At the r2SCAN+rVV10 level, Cu4O4Sn in P2/c shows a volume of 12.9 Å³ per atom.
At the DFT-r2SCAN level, CrHfMn3Ti in R-3m shows a shear modulus of 90 GPa and a Young's modulus of 199 GPa.
At the r2SCAN+DMFT at 600 K, paramagnetic level, Al4B4MgO16V3 in P2_1/m (double counting: following, bands: r2scan, kelvin: 600) shows a gap of the paramagnet by DMFT of 4.5 eV, a paramagnet's largest lasting local moment along one axis by DMFT of 2.96 μB and a largest instantaneous local moment along one axis by DMFT of 3.02 μB.
At the DFT-r2SCAN level, Dy3Mn2Si3 in Cmcm shows a bulk modulus of 88 GPa.